{"formula": "Ti13Nb3", "sg": "Amm2", "case": "tantalum on the titanium site (Ta_Ti) (site 1 of 7), site fraction 1/26", "xc": "r²SCAN+SOC", "remark": "doubtful: it includes the strain energy of another functional's geometry", "substitution energy E_sub [eV]": 0.07}
{"formula": "La2Cu3Ga4Ge", "sg": "P-4m2", "xc": "r2SCAN", "DOS within ~0.4 eV of E_F [states/eV per atom]": 0.377}
{"formula": "MgY2Te4", "sg": "C2/m", "case": "(010) surface, 10.6 Å film", "xc": "HSE06", "nearest-neighbor distance averaged over all atoms [Å]": 2.898, "height difference between the highest and lowest nuclei in the film [Å]": 9.498, "minimum interatomic distance [Å]": 2.775}
{"formula": "LiPdH", "sg": "P4/mmm", "case": "neutral Li vacancy, 48-atom cell", "xc": "PBEsol", "DOS within ~0.4 eV of E_F [states/eV per atom]": 0.138}